Calculated properties

At the r2SCAN level, Mn2FeGe2 (space group Pnma) shows a density ρ of 7.07 g/cc, a signed distance to the hull of all other phases (positive above) of 62 meV per atom, a cohesive energy of the solid of 3.87 eV atom⁻¹ and a DOS at EF of 0.56 per eV per atom.

According to HSE06, monoclinic FeS2O6F2 (space group C2) has an electronic band gap at the HSE06 level of 4.14 eV.

According to r2SCAN+U, orthorhombic CrSiO3 (space group Pmma) has a signed distance to the hull of all other phases (positive above) of 81 meV per atom.

At the r2SCAN+U (on a learned potential's structures, which DFT didn't relax again where its forces were small, with any size correction from that potential's own relaxations) level, tetragonal strontium nickel molybdate (space group I4/m) (ion: Sr, by: vacancy, directions: 1) shows an activation energy for strontium vacancy hopping of 3.04 eV.

At the r2SCAN+rVV10 level, triclinic barium phosphide Ba3P14 (space group P-1) shows a total magnetic moment per atom of 0.0 Bohr magnetons per atom.

According to r2SCAN+U, tetragonal barium molybdenum oxide Ba3Mo2O6 (space group I4/mmm) has a total magnetic moment per atom of 0.0 Bohr magnetons per atom.

According to PBE, orthorhombic lithium rhodium boride Li2Rh3B2 (space group Pbam) has a B0 of 162 GPa.

According to r2SCAN+rVV10, trigonal B7O4 (space group P-3m1) has an average volume per atom of 9 Å^3/atom.